- FeRuLaP₂ (100) surface [I4̄m2, No. 119], d_slab = 7.8 Å: r2SCAN meta-GGA specific surface energy 1.69 J/m^2
- Pb₄Sr₂Te₃Se₃ [C2/m, No. 12]: HSE06 hybrid DFT V/N 32.9 Å3/atom
- BaCaS2 [P63/mmc], (11-20) surface, 4.2 Å film: HSE06 hybrid DFT average nearest-neighbor distance 2.760 Å, vertical distance between the film's topmost and bottommost nuclei 2.296 Å, minimum distance between any two atoms 2.686 Å
- Cu₅Rh₂ (100) surface [C2/c, No. 15], d_slab = 11.4 Å: HSEsol (remark: doubtful: it includes the strain energy of another functional's geometry) specific surface energy 1.82 J/m^2
- AlGa₂P₃ (010) surface [Cc, No. 9], d_slab = 5.8 Å: HSE06 hybrid DFT computed E_gap 1.16 eV
- CuAuPtTi (100) surface [I4̄m2, No. 119], d_slab = 11.7 Å: WC (remark: doubtful: it includes the strain energy of another functional's geometry) specific surface energy 2.00 J/m^2
- BaSr3O8 [Immm]: HSE06 hybrid DFT formation energy per atom -1.89 eV per atom
- Ga₄CoIrSc₂ (010) surface [Amm2, No. 38], d_slab = 6.1 Å: BLYP DOS near EF (about ±0.2 eV) 0.829 states/eV per atom